ordered Sn₁.₅SiGe₀.₅N₄ (No. 8), under 5 GPa pressure / DFT-PBEsol / volume 10.8 Å³ per atom